DFT results

formula & case & theory & remark & activation barrier from the adsorbed reactant [eV] \\
\hline
*CH3NH → *CH2NH + *H over Ru(10-15) & - & r2SCAN+rVV10//rev-vdW-DF2 & the same calculation in rev-vdW-DF2 missed its lab check & 0.46 \\
reaction Ru(chd)(CO)3* → Ru(cyclo[CH2CHCHCHCHCH])(CO)3* + H* on Ru/Si-terminated CsCl-type RuSi(110) & chd: 1,3-cyclohexadiene & RPBE//rev-vdW-DF2 & the barrier may be too low, as DFT didn't follow the whole path; the reactant is unbound in this method, so this means little & 1.02 \\
SiCH3(ads) → CH3(ads) + Si(ads) on Si-terminated NbSi2(10-12) & - & RPBE//rev-vdW-DF2 & the surface itself rearranges & 1.82 \\
Al(N(CH3)2)2(C5H7O2)* → Al(N(CH3)2)2* + C5H7O2* on CoAl(110) (Al/Co termination, C5H7O2 = acetylacetonate) & acac: acetylacetonate & RPBE//rev-vdW-DF2 & the reactant is unbound in this method, so this means little & 0.68 \\